compound, symmetry, case, functional, remark, result
SnSi3CGe3, "Amm2, #38", "(010) slab, 16.5 Å film", HSE06 hybrid DFT, "doubtful: the cells may differ in a second way, such as a distortion that only some of them made, so their differences needn't come from the stated change", electronic density of states near the Fermi level (within about 0.2 eV) 0.218 states/eV per atom
Mo3Al8, "C2/m, #12", "(100) slab, 13.5 Å film", MGGAC, -, electronic density of states near the Fermi level (within about 0.2 eV) 0.335 states/eV per atom
RuPt, "P-6m2, #187", -, rMS-RPBEl, -, electronic density of states near the Fermi level (within about 0.2 eV) 1.316 states/eV per atom; average Fermi velocity 3.722 10⁵ m/s
Mg2La3In4, C2/m, -, HSE06 hybrid DFT, -, electronic density of states near the Fermi level (within about 0.2 eV) 0.468 states/eV per atom
ScZr2Zn3, "P4/mmm, #123", -, SG4, -, electronic density of states near the Fermi level (within about 0.2 eV) 0.783 states/eV per atom
Hf5Ru4Co, P4/mmm, "(101) surface, 12.5 Å film", r2SCAN meta-GGA, -, electronic density of states near the Fermi level (within about 0.2 eV) 0.433 states/eV per atom
TiTa2, "I4/mmm, #139", "(110) slab, 7.0 Å film", HSE06 hybrid DFT, -, electronic density of states near the Fermi level (within about 0.2 eV) 1.071 states/eV per atom
Pt2PdGe4, "R-3m, #166", "(10-11) slab, 10.2 Å film", GAM, -, electronic density of states near the Fermi level (within about 0.2 eV) 0.432 states/eV per atom